DFT results

Q: What does HSE06 give for substitutional P (PGe) in Ge (at the measured lattice, charge +1, Td symmetry, local vibrational mode: the only one, 3-fold degenerate)?
A: The vibrational wavenumber in the harmonic approximation using a cell with 64 sites and a single k point is 345 cm^-1.

Task: estimate the transition-state theory on optB88-vdW//r2SCAN+rVV10 result for the reaction [C4H12NSi]* + Ru(tmm)(CO)3 → [C4H12NSi]Ru(tmm)(CO)2* + CO (Ru(tmm)(CO)3 = tricarbonyl(trimethylenemethane)ruthenium) at a full inhibitor layer of bis(dimethylamino)dimethylsilane (bound by SiMe2(NMe2)2 + H* → SiC4H12N* + C2H7N; 2.0 per nm²), less one molecule per cell, on amorphous TiO2 with 4.1×10¹⁴ OH/cm² (cell footprint 1.46 nm², gas pressure set to 10 Pa) (remark: not checked against measurements; an unconfirmed saddle; one patch of a glass that a learned potential made; with estimated vibrations).
Answer: log10 of the net turnover frequency in s⁻¹ at 150 °C, neglecting competing reactions -16.1, log10 of the net turnover frequency in s⁻¹ at 250 °C, neglecting competing reactions -13.2 and log10 of the net turnover frequency in s⁻¹ at 350 °C, neglecting competing reactions -11.2

Task: estimate the ωB97M-V//ωB97X-D3(BJ) result for gaseous Ni(MeCp)2 (name: bis(methylcyclopentadienyl)nickel) (remark: the singlet is spin-contaminated, so the true gap is probably about twice this).
Answer: E(singlet) − E(triplet) 0.45 eV

Task: estimate the r2SCAN+rVV10//rev-vdW-DF2 result for the reaction Ru(PF2)* → Ru* + PF2* on Ru(0001) (remark: this method puts whole depositions too far uphill).
Answer: ΔE_rxn (species adsorbed separately) -0.17 eV